the reaction CHCHCHCHC* → CHCHCHC* + CH* on Ru(0001) by RPBE//rev-vdW-DF2 (remark: not checked against measurements) => reaction energy (each species adsorbed separately) -0.12 eV
the reaction MoOBr3* → MoOBr2* + Br* on Mo(110) by rev-vdW-DF2 (remark: this method puts whole depositions too far uphill) => reaction energy (each species adsorbed separately) -0.09 eV